Calculated properties

## 1T-TiSe2 in P-3m1
PBE+D3(BJ) results
ΔHf: -1.1 eV/atom

## InGa2Al2Sb4As in Cm
SevenNet-l3i5 (machine-learned potential) results
ΔHf: -0.2 eV/atom

## CuAlI4 in C2/m
optB86b-vdW results
remark: doubtful: it includes the strain energy of another functional's geometry
ΔHf: -0.7 eV/atom

## MgCd4HgSe4S2 in Cm
PBEsol results
ΔHf: -0.6 eV/atom